DFT results

formula & space group & method & remark & shear modulus (VRH average) [GPa] & VRH-averaged elastic modulus E [GPa] & elastic stiffness constant C11 [GPa] & elastic stiffness constant C12 [GPa] & elastic stiffness constant C13 [GPa] & elastic stiffness constant C33 [GPa] \\
\hline
Ti2TaC & P63/mmc & HSE06 & doubtful: the cell is unstable against strain in DFT & 62.43 & 168.2 & 326.2 & 168.3 & 82.05 & 343.3 \\